Computed values

Q: What does HSE06 give for Mg6Bi3As (magnesium bismuth arsenide) in No. 164?
A: The calculated E_g is 0.54 eV.

Q: What does GW (G0W0@HSE06) give for Na13Sn4TcO18 (sodium tin technetium oxide) in No. 5 (start: HSE06)?
A: The calculated E_g is 2.67 eV.

Task: estimate the r2SCAN+U result for spinel Mn2TiO4 in Fd-3m.
Answer: calculated E_g 2.91 eV

Q: What does r2SCAN+rVV10 give for PtSnS2 (platinum tin sulfide) in No. 26 (ISPIN = 1)?
A: The calculated E_g is 0.22 eV.

Q: What does r2SCAN+rVV10 give for ScNiAg3Bi3 intermetallic in No. 25?
A: The calculated E_g is 0.00 eV.

Q: What does r2SCAN+U give for NiPd2F6 (nickel palladium fluoride) in No. 14?
A: The calculated E_g is 1.68 eV.

Task: estimate the r2SCAN+rVV10 result for Ag2Al2Te3S in No. 5.
Answer: calculated E_g 1.70 eV

Q: What does r²SCAN give for BaPd3Si5 (barium palladium silicide) in No. 8?
A: The calculated E_g is 0.00 eV.